- rhombohedral ordered In0.25Ga0.75P (R3m), neutral Ga on the P site (GaP) (site 3 of 4), 32-atom cell: SCAN (remark: doubtful) total spin moment m_s of the cell 0.216 μ_B, largest on-site spin moment 0.035 μ_B
- tetragonal LiFeP (lithium iron phosphide) (P4/nmm): PBE density of states N(E) averaged over approximately E_F ± 0.2 eV 0.520 states/eV per atom
- trigonal HfNbS4 (hafnium niobium sulfide) (P-3m1), substitutional Bi on the S site (BiS) (next to 3 Nb), 25% Bi: r²SCAN+D3(BJ) density of states N(E) averaged over approximately E_F ± 0.4 eV 0.393 states/eV per atom
- rhombohedral ordered Ga0.4Al0.6As0.8Sb0.2 (R3m): PET-MAD-S 1.6 (machine-learned potential) (remark: without LO-TO splitting) maximum zone-center phonon frequency (no LO-TO splitting) 381 cm-1
- zinc-blende aluminum phosphide (F-43m), (110)-oriented surface, 17.4 Å film: r2SCAN EA 4.43 eV
- tetragonal Zn6Te5Se (P-4m2): Stillinger-Weber (force field) Voigt–Reuss–Hill shear modulus 22.91 GPa, VRH-averaged elastic modulus E 60.68 GPa, single-crystal elastic constant C11 89.42 GPa, single-crystal elastic constant C12 38.18 GPa, single-crystal elastic constant C13 45.53 GPa, single-crystal elastic constant C33 81.36 GPa
- theta-CuGa2 (P4/mmm), substitutional Pt on the Cu site (PtCu), 1 in 8: LDA substitutional energy -1.22 eV
- HfSn2Te5Se, nanosheet: PBE density of states N(E) averaged over approximately E_F ± 0.4 eV 0.312 states/eV per atom
- monoclinic ordered Hf0.75Ti0.25N (Cm): PBE lattice constant a 6.221 Å, unit-cell edge length b 10.77 Å, length of lattice vector c 3.114 Å, D_calc 11.76 g/cm³, mean NN distance 2.225 Å, mean Ti–neighbor distance (6 nearest neighbors) 2.219 Å
- monoclinic intermetallic CuAl4 (C2/m): EAM (force field) Voigt–Reuss–Hill shear modulus 58.45 GPa, VRH-averaged elastic modulus E 154.3 GPa, isotropic Poisson ratio (VRH) 0.320, polycrystalline P-wave velocity 7.465 km/s, transverse sound velocity v_t of the polycrystalline aggregate 3.842 km/s, Θ_D (elastic) 526.7 K
- monoclinic ordered AlAs0.2Sb0.5P0.3 (Pm): PBEsol direction-averaged hole mass m_h (harmonic mean) 0.264 m₀, energy of mixing ΔE_mix (reference states: Al5AsSb4 and Al5AsP4, both in space group R3m) 28.57 meV atom⁻¹
- LaRhGe3 (I4mm), Sn substituting for Ge (4-fold site), 1 in 15: r2SCAN density of states N(E) averaged over approximately E_F ± 0.4 eV 0.303 states/eV per atom
- cubic nickel monoaluminide (P213): PBE density of states N(E) averaged over approximately E_F ± 0.2 eV 0.308 states/eV per atom
- In4GaSb5 (R3m): PBE (remark: without LO-TO splitting) maximum zone-center phonon frequency (no LO-TO splitting) 193 cm-1
- tetragonal intermetallic CoPt3Ni2 (P4/mmm): PBEsol atomic volume 12.9 Å^3/atom
- trigonal ordered Cd0.5Hg0.5Se (P3m1), (11-20)-oriented surface, 4.3 Å film: revPBE (remark: doubtful: it includes the strain energy of another functional's geometry) surface energy 0.11 J/m^2